Calculated properties

[strained cells' stresses (r²SCAN+rVV10)] NaInSn2 in P212121, temperature: 300, bands: hse06, carriers: electrons, doping: 19: longitudinal elastic modulus (AMSET input) = 64 GPa
[r²SCAN] Y2CSe in P63/mmc: net spin moment = 0.00 Bohr magnetons per atom
[r²SCAN+rVV10] Nb2Ru6B in Fm-3m: modulus of rigidity (G) = 146 GPa, E-modulus = 377 GPa
[r²SCAN] MgP4 in P2_1/c: maximum directional lattice thermal conductivity at 300 K from the Boltzmann transport equation with r2SCAN = 9.18 W/(m K)
[HSE] TlNdTe4 in P4/nbm (remark: 4f levels left out): calculated min. direct gap = 1.61 eV, calculated electronic band gap E_g with SOC included = 0.52 eV
[Boltzmann equation in r²SCAN] Cu2CdIn2Se5 in Cm (remark: without scattering by electrons): ratio of κ_L in the most conductive direction to that in the least conductive at 300 K (Boltzmann transport, r²SCAN) = 1.12, lowest directional κ_L at 300 K (r2SCAN, phonon BTE) = 4.61 W/(m K), r2SCAN BTE lattice thermal conductivity at 300 K, averaged over x, y and z = 4.85 W/(m K)
[HSE] Ba3GeO4 in Pmn2_1: calculated min. direct gap = 3.50 eV, density = 5.55 g cm⁻³, energy above the convex hull of competing phases = 128 meV atom⁻¹
[Boltzmann equation in r²SCAN+U] spinel CoFe2O4 (remark: without scattering by spins): κ_L,max/κ_L,min at 300 K from the r²SCAN+U phonon BTE = 1.00, lattice thermal conductivity along the least conductive direction at 300 K (BTE, r2SCAN+U) = 22.41 W/(m K), directionally averaged κ_L at 300 K (BTE, r2SCAN+U) = 22.41 W/(m K) [measured: thermal conductivity = 6.28 W/(m K) (inverse spinel, 298 K, approximate)]
[Boltzmann equation in r²SCAN+rVV10] Ga5GeAs3Te in P1: relative coherence contribution to the lattice thermal conductivity at 300 K (dispersion-corrected r2SCAN) = 0.69 %, ratio of κ_L in the most conductive direction to that in the least conductive at 300 K (Boltzmann transport, r²SCAN) = 1.05, lowest directional κ_L at 300 K (r2SCAN, phonon BTE) = 15.70 W/(m K), r2SCAN+vdW average phonon linewidth-to-frequency ratio at 300 K = 0.7 %, r2SCAN BTE lattice thermal conductivity at 300 K, averaged over x, y and z = 16.14 W/(m K)
[r²SCAN] Li2CuIn (3 3 1) in F-43m: surface energy = 0.85 J m-2
[r²SCAN] Cs2SiAs2 in Ibam: modulus of rigidity (G) = 7 GPa, E-modulus = 20 GPa
[r²SCAN] Ti4Rh3 in R-3: bulk modulus B_0 = 190 GPa
[Ziman's formula (on r²SCAN's electron-phonon coupling, with PBEsol's spin-orbit correction)] Sc3SnO in P4/mbm: phonon-limited (1/ρ)(dρ/dT) at T = 300 K = 0.383 % per K
[r²SCAN+rVV10] HfGeTe4 in Cmc2_1: maximum directional lattice thermal conductivity at 300 K from the Boltzmann transport equation with r2SCAN = 6.38 W/(m K)
[r²SCAN] PrPd2Ga (0 0 1) in Pnma: surface energy = 1.24 J m-2
[r²SCAN] Ge3P4 in P-43m: density = 3.97 g cm⁻³, energy above the convex hull of competing phases = 46 meV atom⁻¹, E_coh per atom = 3.57 eV per atom